When Zn$_{3}$Cd$_{2}$S$_{3}$Se$_{2}$ (R3m) (+3% strain along the [0001] axis, no transverse cell relaxation) is calculated with mBJ, the calculated minimum direct energy gap is 2.501 eV.
When PbSiS4 (I-4, No. 82) (at 6 gigapascals) is calculated with B3PW91 (remark: doubtful: the step to a band edge, which was taken from another method's bands, may not hold here), the calculated minimum direct energy gap is 1.563 eV.